{"formula": "In2PtTi", "sg": "Cmcm", "xc": "r2SCAN meta-GGA", "mean Bader basin volume (Ti) [Å³]": 12.7, "mean Bader basin volume (Pt) [Å³]": 25.2, "mean Bader basin volume (In) [Å³]": 20.5}
{"formula": "Rb2S4Si", "sg": "C2/m", "xc": "r²SCAN+rVV10", "mean Bader basin volume (Rb) [Å³]": 28.1, "mean Bader basin volume (Si) [Å³]": 5.8, "mean Bader basin volume (S) [Å³]": 33.1}
{"formula": "Ce3Au6Sn5", "sg": "Pmmn", "xc": "r2SCAN meta-GGA", "mean Bader basin volume (Ce) [Å³]": 22.0, "mean Bader basin volume (Au) [Å³]": 24.7, "mean Bader basin volume (Sn) [Å³]": 22.5}
{"formula": "BaAgBi2", "sg": "P4/nmm", "xc": "r²SCAN+rVV10", "mean Bader basin volume (Ba) [Å³]": 28.1, "mean Bader basin volume (Ag) [Å³]": 22.4, "mean Bader basin volume (Bi) [Å³]": 38.8}